First-principles data

Within r2SCAN, Sc2InAl2N5 (C2/m) (+1% biaxial strain in the (001) plane) is found to have a longest distance from N to its first shell of neighbours of 2.363 Å and a strain normal to the (001) plane of -0.635 %.